Computed values

Crystal & Symmetry & System & Theory & Result \\
\hline
MoC & P-6m2 & Co migration by the interstitial mechanism & PBEsol on r²SCAN geometries & magnetic moment of Co at the transition state 0.0 μB \\
Ti2AlN & P63/mmc & Co migration by the vacancy mechanism, on Al's site, paired with a vacancy of Al & PBEsol on r²SCAN geometries & magnetic moment of the cobalt atom in the minimum-energy configuration 0.72 μB \\